Calculated properties

compound; space group; system; method; result
Ga4TeSe2S; R3m, No. 160; +2.4% (0001) biaxial strain; PBE+D3; calculated electronic band gap 0.26 eV
MnFePt2; I-4m2, No. 119; uniaxial [001] strain of -1.5%; PBEsol; net spin moment 0.12 μB/atom